First-principles data

Crystal	Case	Method	Remark	Arrhenius activation energy for molecular desorption (400 °C) [eV]	log10 of the first-order rate constant for molecular desorption in s⁻¹ at 250 °C	log10 of the first-order rate constant for molecular desorption in s⁻¹ at 400 °C	log10 of the first-order rate constant for molecular desorption in s⁻¹ at 550 °C
amorphous SiO2 film surface with an areal OH density of 4.1/nm²	MoO2Cl2 adsorbed on a full inhibitor layer of 1,2,4-triazole (bound by triazole + OH* → C2H2N3* + H2O; 3.4 per nm²), 1.45 nm² surface unit cell	transition-state theory on optB88-vdW//r2SCAN+rVV10	not checked against measurements; one patch of a glass that a learned potential made; the slab has a lower form; with estimated vibrations	0.96	8.1	10.1	11.4